First-principles data

Al(CH3)3* → Al(CH3)2* + CH3* on Mo(321) with 7.2 CH3/nm² preadsorbed (1.11 nm² cell) was studied in harmonic transition-state theory on rev-vdW-DF2 (remark: this method missed its lab check on clean surfaces' barriers; the saddle has no imaginary mode on a rigid slab; the layer rearranges into a higher form than its reference, and a lower one may exist; the search may have missed a lower arrangement of the layer; may be too fast, as any rise to the separated fragments isn't counted), where its log10 of the reactive sticking probability at 300 °C, assuming no blocking by the layer equals -9.4.
Within harmonic transition-state theory on RPBE//rev-vdW-DF2, the reaction Ir(EtCp)(chd)* → Ir(cyclo[CH2CHCHCHCHCH])(EtCp)* + H* on Ir(211) precovered with 7.7 CO per nm² (1.82 nm² cell, chd: 1,3-cyclohexadiene) (remark: may be too fast, as any rise to the separated fragments isn't counted) is found to have a log10 of the reactive sticking probability at 300 °C, assuming no blocking by the layer of -37.5.